* TiReB (space group No. 63): r2SCAN enthalpy of formation -0.8 eV/atom
* BiAc4O4Br (space group No. 65): r2SCAN+rVV10 enthalpy of formation -3.2 eV/atom